According to PBEsol at r²SCAN's lattice, the complex formed by substitutional carbon on the oxygen site and substitutional gallium on the zirconium site (C_{O}–Ga_{Zr}) in baddeleyite (ZrO₂) (charge +2, at a 3-fold site of O, C1 symmetry, local vibrational mode: the 2nd highest of 2, mainly a stretch of O-C) (remark: its lab check passed, but had no case like this) has a harmonic vibrational frequency of 1192 cm-1.

According to ωB97M-V//ωB97X-D3(BJ), the protonolysis reaction Sn(CH₃)₄ + CH₃C(O)OH → Sn(CH₃C(O)O)(CH₃)₃ + CH₄ in the gas phase has an enthalpy of reaction at 298 K of -92.7 kJ/mol, a Gibbs free energy change for the reaction at 100 °C and 1 bar of -85.4 kJ/mol, a Gibbs free energy change for the reaction at 200 °C and 1 bar of -82.8 kJ/mol, a Gibbs free energy change for the reaction at 300 °C and 1 bar of -80.0 kJ/mol and a Gibbs free energy change for the reaction at 400 °C and 1 bar of -77.1 kJ/mol.